Simulation summary

* SrZrTaIr2 (I-4m2): DFT (r2SCAN) 400–700 nm absorption cross section per volume of a sphere in water in the small-particle limit 14 μm²/μm³, 700–1350 nm absorption cross section per volume of a sphere in water in the small-particle limit 8.0 μm²/μm³
* Y2RhAu (P4/mmm): DFT (r2SCAN) 400–700 nm absorption cross section per volume of a sphere in water in the small-particle limit 28 μm²/μm³, 700–1350 nm absorption cross section per volume of a sphere in water in the small-particle limit 7.4 μm²/μm³